{"formula": "hydroxylated α-cristobalite SiO2(101) (single silanols, 4.9 OH/nm²)", "case": "surface O atom (bonded to Si, and to In of the adsorbate; accepting an H bond from O; 0.4 Å below the adsorbate-free surface's top heavy atom) beside the adsorbed product of the step O-H* + InMe3 → O-InMe2* + CH4, coverage 0.61 per nm²", "xc": "PBEsol ΔSCF on r2SCAN+rVV10 geometries", "remark": "its lab check passed, but had no case like this; the product may have lower forms", "O 1s core-electron binding energy (CEBE) from the adsorbate-free substrate's vacuum level on a scale anchored to one measured line [eV]": 536.15, "O 1s core-level shift with respect to the substrate line [eV]": -1.80}